Simulation summary

wurtzite GaN in #186, boron replacing gallium complexed with a beryllium interstitial defect (B_Ga–Beᵢ), charge +1, spin 1/2, about Cs symmetry, nucleus: Ga with 4 N at 1.94 to 2.04 Å, 3.29 Å from the atom with the most spin by r2SCAN on HSE06 geometries (remark: this charge is never the stable one) -> CQ(⁶⁹Ga) -13.9 MHz, net spin within the atom's Voronoi cell 0.036 electrons